We ran MACE-MPA-0 (machine-learned potential) on Nb$_2$Co$_4$AlGa (space group P4/nmm) (superlattice with a 2 + 2 repeat) and found that its polycrystalline shear modulus in the Voigt-Reuss-Hill approximation is 61.09 GPa, its aggregate Young's modulus Y (VRH) is 167.0 GPa, its ν (Hill average) is 0.367, its longitudinal sound velocity v$_l$ (polycrystalline) is 5.937 km/s, its aggregate shear-wave velocity V$_S$ is 2.721 km/s and its θ$_D$ from the mean sound velocity is 387.9 K.
We ran PET-OMat-S (machine-learned potential) on CrCoSi (space group P6$_3$/mmc) and found that its polycrystalline shear modulus in the Voigt-Reuss-Hill approximation is 70.75 GPa, its aggregate Young's modulus Y (VRH) is 189.0 GPa, its elastic stiffness c11 is 342.8 GPa, its elastic stiffness c12 is 181.0 GPa, its elastic stiffness c13 is 98.98 GPa and its elastic stiffness c33 is 301.1 GPa.
We ran MACE-MPA-0+D3(BJ) (machine-learned potential) on CuHg$_2$BSe$_2$S$_2$ (space group C2) (superlattice with a 1 + 1 repeat) and found that its polycrystalline shear modulus in the Voigt-Reuss-Hill approximation is 16.14 GPa, its aggregate Young's modulus Y (VRH) is 44.67 GPa, its highest Γ-point phonon frequency of the simulation cell is 574.4 cm⁻¹, its ν (Hill average) is 0.384, its longitudinal sound velocity v$_l$ (polycrystalline) is 3.507 km/s and its aggregate shear-wave velocity V$_S$ is 1.520 km/s.
We ran MACE-MPA-0 (machine-learned potential) on Nb$_2$CrIr (space group P4/mmm) and found that its polycrystalline shear modulus in the Voigt-Reuss-Hill approximation is 48.77 GPa, its aggregate Young's modulus Y (VRH) is 136.8 GPa, its elastic stiffness c11 is 276.5 GPa, its elastic stiffness c12 is 202.2 GPa, its elastic stiffness c13 is 209.1 GPa and its elastic stiffness c33 is 323.0 GPa.
We ran Stillinger-Weber (force field) on Cd3Hg3S4Se2 (space group P1) (1 + 1 superlattice) and found that its polycrystalline shear modulus in the Voigt-Reuss-Hill approximation is 29.48 GPa, its aggregate Young's modulus Y (VRH) is 76.05 GPa, its highest Γ-point phonon frequency of the simulation cell is 360.9 cm⁻¹, its ν (Hill average) is 0.290, its longitudinal sound velocity v$_l$ (polycrystalline) is 3.903 km/s and its aggregate shear-wave velocity V$_S$ is 2.123 km/s.
We ran PET-MAD-S 1.6 (machine-learned potential) on IrIn4 (space group Fmmm) and found that its polycrystalline shear modulus in the Voigt-Reuss-Hill approximation is 15.08 GPa, its aggregate Young's modulus Y (VRH) is 42.39 GPa, its highest Γ-point phonon frequency of the simulation cell is 185.4 cm⁻¹, its ν (Hill average) is 0.405, its longitudinal sound velocity v$_l$ (polycrystalline) is 3.253 km/s and its aggregate shear-wave velocity V$_S$ is 1.299 km/s.
When WNi$_2$ (space group Cmcm) is calculated with SevenNet-0 (machine-learned potential), the polycrystalline shear modulus in the Voigt-Reuss-Hill approximation is 66.13 GPa, the aggregate Young's modulus Y (VRH) is 183.9 GPa, the highest Γ-point phonon frequency of the simulation cell is 259.1 cm⁻¹, the ν (Hill average) is 0.391, the longitudinal sound velocity v$_l$ (polycrystalline) is 5.267 km/s and the aggregate shear-wave velocity V$_S$ is 2.231 km/s.
We ran hybrid DFT (HSE06) on CsRbCd$_2$Sb$_2$ (space group P4mm) and found that its polycrystalline shear modulus in the Voigt-Reuss-Hill approximation is 10.52 GPa, its aggregate Young's modulus Y (VRH) is 26.45 GPa, its elastic stiffness c11 is 44.61 GPa, its elastic stiffness c12 is 9.60 GPa, its elastic stiffness c13 is 10.43 GPa and its elastic stiffness c33 is 21.80 GPa.
We ran PET-MAD-S 1.6 (machine-learned potential) on Li2LaYCu4P4 (space group P-3m1) (1 + 1 superlattice) and found that its polycrystalline shear modulus in the Voigt-Reuss-Hill approximation is 50.34 GPa, its aggregate Young's modulus Y (VRH) is 127.2 GPa, its elastic stiffness c11 is 193.7 GPa, its elastic stiffness c12 is 51.13 GPa, its elastic stiffness c13 is 46.23 GPa and its elastic stiffness c33 is 141.6 GPa.
When strontium monoxide (space group P6$_3$/mmc) is calculated with DFT (r2SCAN), the polycrystalline shear modulus in the Voigt-Reuss-Hill approximation is 48.80 GPa, the aggregate Young's modulus Y (VRH) is 124.0 GPa, the elastic stiffness c11 is 155.5 GPa, the elastic stiffness c12 is 68.11 GPa, the elastic stiffness c13 is 32.31 GPa and the elastic stiffness c33 is 238.6 GPa. In experiments on SrO (Fm-3m), the shear modulus is 58.7 GPa (300 K, Hill average of single-crystal elastic constants) and the Young's modulus is 146.9 GPa (240 K, Hill average of single-crystal elastic constants).
When Ca$_6$Sn$_2$O (space group P-3m1) is calculated with MACE-MPA-0 (machine-learned potential), the polycrystalline shear modulus in the Voigt-Reuss-Hill approximation is 25.07 GPa, the aggregate Young's modulus Y (VRH) is 61.80 GPa, the elastic stiffness c11 is 84.43 GPa, the elastic stiffness c12 is 26.39 GPa, the elastic stiffness c13 is 14.63 GPa and the elastic stiffness c33 is 70.18 GPa.
When Ir$_2$Co$_2$SiGe (space group P4/nmm) (superlattice with a 2 + 2 repeat) is calculated with PET-OMat-S (machine-learned potential), the polycrystalline shear modulus in the Voigt-Reuss-Hill approximation is 57.91 GPa, the aggregate Young's modulus Y (VRH) is 159.8 GPa, the elastic stiffness c11 is 307.9 GPa, the elastic stiffness c12 is 172.4 GPa, the elastic stiffness c13 is 167.8 GPa and the elastic stiffness c33 is 378.0 GPa.